Simulation summary

Hf12Cs3N16 (space group P321) by r2SCAN+rVV10 → formation energy per atom -1.7 eV per atom
Pd4LaRa3 (space group P21/m) by r2SCAN → formation energy per atom -0.6 eV per atom
Ho4Se (space group Pbcm) by r2SCAN → formation energy per atom -0.8 eV per atom
Fr2O (francium oxide) (space group R-3m) by r2SCAN+rVV10 → formation energy per atom -1.1 eV per atom
Rh2Ru12Tc2Si16H (space group I4mm), without spin polarization by r2SCAN → formation energy per atom -0.6 eV per atom
Lu2SeS2 (space group Pbcn) by r2SCAN+rVV10 → formation energy per atom -2.2 eV per atom
Sc2GaAlO6 (space group P31m) by HSE06+D3 → formation energy per atom -3.2 eV per atom
Li4Fe3CrO8 (space group P-4m2) by r2SCAN+U → formation energy per atom -2.1 eV per atom
MoO3 (space group I-42d) by r2SCAN → formation energy per atom -2.0 eV per atom [experimental value: MoO3 (molybdite, Pnma): formation enthalpy = -745.2 kJ/mol (298 K)]
HfSc2MgTe6 (space group C2/m) by r2SCAN+rVV10 → formation energy per atom -1.2 eV per atom
Lu8O11 (space group P-1) by r2SCAN → formation energy per atom -3.7 eV per atom
Zr3Y2N6 (space group C2/m) by r2SCAN → formation energy per atom -1.8 eV per atom
AcAsS (space group P21/m) by r2SCAN+rVV10 → formation energy per atom -1.9 eV per atom
ZrSr2GeO6 (space group Ima2) by r2SCAN → formation energy per atom -3.0 eV per atom
PtZn30Te24S5 (space group C2) by HSEsol → formation energy per atom -0.6 eV per atom
Cu3Si4O12H2 (space group P-1) by r2SCAN+U+rVV10 → formation energy per atom -2.1 eV per atom
MoZr17O18 (space group P-62m) by r2SCAN → formation energy per atom -2.8 eV per atom
ordered In0.5Ga0.5N (space group P-4m2) by r2SCAN → formation energy per atom -0.3 eV per atom
Y4Sb3O (space group C2/m) by r2SCAN → formation energy per atom -1.6 eV per atom
Ti2MnO6 (space group Fddd) by r2SCAN+U → formation energy per atom -2.8 eV per atom
Y17Zr20N40 (space group R-3m) by r2SCAN → formation energy per atom -1.9 eV per atom
TiCoSbO6 (space group Cmm2) by r2SCAN+U → formation energy per atom -2.0 eV per atom
TlNa7Cl8 (space group Fm-3m) by r2SCAN+rVV10 → formation energy per atom -2.0 eV per atom
Mn3Ti2Ge (space group P63/mmc) by r2SCAN → formation energy per atom -0.3 eV per atom
ordered GaSb0.125As0.875 (space group P-42m) by r2SCAN → formation energy per atom -0.4 eV per atom
In2Ni3Si3O12 (space group Pnma) by r2SCAN → formation energy per atom -2.2 eV per atom
Hg3Os4Zr3Hf3 (space group R3m) by r2SCAN → formation energy per atom -0.3 eV per atom
CdRb2O2 (space group P-62m) by r2SCAN → formation energy per atom -1.0 eV per atom
Zn3CdSeS3 (space group Cm) by r2SCAN → formation energy per atom -0.9 eV per atom
HgSc2Se4 (space group Fd-3m) by r2SCAN → formation energy per atom -1.5 eV per atom
TcNaO3 (space group P21/m) by r2SCAN → formation energy per atom -1.7 eV per atom
Bi2CuO4 (space group P4/ncc) by r2SCAN+U+rVV10 → formation energy per atom -1.2 eV per atom